crystal & symmetry & theory & result \\
\hline
Co$_3$Ni & P2$_1$/m & DFT (r2SCAN) & unscreened plasma frequency 6.24 eV; root-mean-square Fermi velocity 5.07 ×10⁵ m/s; resistivity–mean free path product (ρλ) 8.78 ×10⁻¹⁶ Ω m²; lowest Drude plasma frequency 6.11 eV; Drude plasma energy (maximum over directions) 6.34 eV; figure of merit ρλ along the optimal transport axis 7.54 ×10⁻¹⁶ Ω m² \\
AgMgCrF6 & P-31c & r2SCAN+U & closest Cr–F contact distance 1.92 angstrom; closest Mg–F contact distance 1.99 angstrom; closest Ag–F contact distance 2.46 angstrom \\
C14H11N2NdO11 & P-1 & r2SCAN+rVV10 & electron effective mass at 23° from [101] 3.9 m₀; electron effective mass at 21° from [10$\bar{1}$] 5.3 m₀ \\
RbCr$_3$O$_8$ & C2/m & r2SCAN+U & electron effective mass along b 2.4 m₀; electron effective mass at 7° from the a axis 7.9 m₀; conduction-band effective mass at 7° from the normal to the (001) plane 28 m₀ \\